Computed values

gaseous Al(SiMe3), name: (trimethylsilyl)aluminium | ωB97M-V//ωB97X-D3(BJ) (remark: not checked against measurements) | adiabatic electron affinity 0.46 eV
amorphous Ta2O5 with 4.7 OH per 100 Å² of surface, MoO2Cl2 adsorbed on a full inhibitor layer of aniline (bound by aniline + OH* → C6H6N* + H2O; 3.9 per nm²), 1.27 nm² cell, gas at 10 Pa | transition-state theory on HSE06-D3(BJ)//r2SCAN+rVV10 (remark: not checked against measurements; one patch of a glass that a learned potential made; the slab has a lower form; with estimated vibrations) | common logarithm of the fraction of sites occupied by the intact molecule at equilibrium at 400 °C, disregarding reactions -8.3
a-InGaZnO (In:Ga:Zn = 3:1:1), In atom (bonded to 5 O; to 6 O without the defect; 1.69 Å from the defect) at an O vacancy (charge 0; the missing O was bonded to 2 In and 1 Zn; nearest metals In at 1.7 Å, Zn at 1.8 Å, In at 1.9 Å, In at 3.3 Å and Zn at 3.3 Å) | LAK on r2SCAN geometries (remark: such values missed their lab check, which had only other elements; a learned potential made the glass; it may ionize in a larger cell; includes a lasting rearrangement of the glass) | ¹¹⁵In C_Q 242 MHz
amorphous InGaZnO4, O atom (bonded to 1 In, 1 Ga and 2 Zn; 3.21 Å from the defect) at interstitial H (charge -1; as a hydroxyl; nearest metals Zn at 2.6 Å, Zn at 2.7 Å, In at 2.7 Å, In at 2.9 Å and Zn at 3.4 Å) | DFT-r2SCAN (remark: such values missed their lab check; a learned potential made the glass; it may ionize in a larger cell; metals trap two of the electrons, and in HSE06 such forms are almost never as stable as charge +1) | ¹⁷O quadrupole coupling constant (C_Q) 3.53 MHz | quadrupolar asymmetry 0.29
CFO* dissociation to CO* + F* at the (111) surface of iridium | rev-vdW-DF2 (remark: this method missed its lab check) | ETS − EIS, with the adsorbed reactant as initial state 0.30 eV
one O2 molecule on free-standing monolayer 1H-MoS2 with one S vacancy in the upper face, dissociated and chemisorbed | HSE06-D3(BJ) on r2SCAN+rVV10 geometries (remark: bonds of the sheet break open; one such state, which may not be the lowest) | computed E_gap(Γ) for a sheet supercell of 80 atoms 2.10 eV
cubic CaF2, Si_F center | r2SCAN with HSE06 band edges (remark: the host's gap may be too narrow) | (+2/+1) CTL above the VBM 5.73 eV | (+2/+1) CTL below the CBM 3.71 eV | (-1/-2) CTL above the VBM 7.75 eV | (-1/-2) CTL below the CBM 1.70 eV | (-2/-3) CTL above the VBM 8.03 eV | (-2/-3) CTL below the CBM 1.41 eV
gaseous V(OH)2, name: dihydroxovanadium | ωB97M-V//ωB97X-D3(BJ) | V 3d character of the vertically ionized orbital 56 % | V 4s character of the vertically ionized orbital 39 % | r_rms of the orbital vacated on vertical ionisation 1.4 angstrom